{"compound": "tetragonal AgAl4", "space_group": "I4/m, No. 87", "method": "PBEsol", "density [g/cc]": 4.378, "mean NN distance [Å]": 2.815, "length of lattice vector a [Å]": 6.360, "cell length c [Å]": 4.047, "average nearest-neighbor distance at the 12-coordinate Ag site [Å]": 2.851}
{"compound": "cubic PtCu3", "space_group": "Pm-3m, No. 221", "system": "-1.2% [001] uniaxial strain", "method": "RPBE", "D(E) averaged from about 0.2 eV below to about 0.2 eV above E_F [states/eV per atom]": 0.393, "mean Fermi velocity ⟨v_F⟩ [10⁵ m/s]": 5.788, "energy difference ΔE with respect to the unstrained lattice [meV/atom]": 0.612, "σ_uniaxial (tensile > 0) [GPa]": -1.201}
{"compound": "tetragonal Ru2Al3", "space_group": "I4/mmm, No. 139", "method": "PBEsol", "E_form [eV/atom]": -0.7}
{"compound": "cubic CsCaBr3", "method": "PET-MAD-S 1.6 (machine-learned potential)", "cell volume per atom [Å³/atom]": 37}